First-principles data

1. hexagonal Na3Ba3Bi2As in P-62m, hexagonal: r2SCAN+rVV10 shifted to the HSE06 gap theoretical onset above band gap 0.36 eV, onset of direct absorption at 10 per μm 1.76 eV, direct absorption at 589 nm 19 per μm, efficiency of an ideal solar cell 0.5 μm thick by direct absorption 20.9 %
2. orthorhombic Cs3Pb2Cl4F3 in Imm2, orthorhombic: r2SCAN shifted to the HSE06 gap + spin-orbit coupling refractive index at 589 nm (along a) 1.73, refractive index at 589 nm (along b) 1.81, refractive index at 589 nm (along c) 1.96
3. tetragonal Ni4Rh in I4/m, tetragonal: r²SCAN mean Bader basin volume (Ni) 10.5 Å³, mean Bader basin volume (Rh) 14.4 Å³
4. monoclinic Sc2MnGe2 in C2/m, monoclinic: r²SCAN elastic constant (C46) 0.7 GPa
5. hexagonal ScTiCo in P-62m, hexagonal: r²SCAN plasma frequency 2.87 eV, rms Fermi velocity 2.12 ×10⁵ m/s, resistivity times mean free path 14.1 ×10⁻¹⁶ Ω m², lowest plasma frequency 2.26 eV, highest plasma frequency 3.80 eV, resistivity times mean free path along best axis 7.73 ×10⁻¹⁶ Ω m²
6. tetragonal CsRb2Au3 in P4/mmm, tetragonal: HSE06 theoretical least direct gap 1.74 eV, theoretical band gap with spin-orbit coupling 0.55 eV, theoretical least direct gap with spin-orbit coupling 1.34 eV
7. BaMoO4 in Pnma: r²SCAN r2SCAN gap without the coupling 4.80 eV [experiment: BaMoO4 (scheelite, I41/a): optical gap 4.5 eV (powder, ball-milled 5 h at 500 rpm, crystallite size 24 nm, UV-Vis absorption)]
8. tetragonal SrLa2GaN in P4/mmm, tetragonal: r2SCAN+rVV10 mean Bader charge (Sr) 1.27 e, mean Bader charge (La) 1.33 e, mean Bader charge (Ga) -2.05 e, mean Bader charge (N) -1.87 e